Simulation summary

crystal & symmetry & method & computed band gap of a free layer [eV] \\
\hline
tetragonal tin monoxide & - & r2SCAN+rVV10 & 3.42 \\
TiS3 & P21/m & r2SCAN+rVV10 & 0.52 \\
Sr$_5$Bi$_2$Te$_2$S$_6$ & P$\bar{3}$m1, no. 164 & r2SCAN+rVV10 & 1.86 \\
InGeTe$_3$ & P$\bar{3}$1m, no. 162 & r2SCAN+rVV10 & 1.32 \\
AgSbBr4 & C2/c & r2SCAN+rVV10 & 2.47 \\
Sr2NiGa & R3m & r2SCAN+rVV10 & 0.00 \\